Within DFT (PBE), TaNb₂V₃N₆ in P-6 (remark: doubtful: it includes the strain energy of another functional's geometry) is found to have an energy of mixing from TaVN2 and NbVN2 in the P-6 structure of 5.867 meV/atom.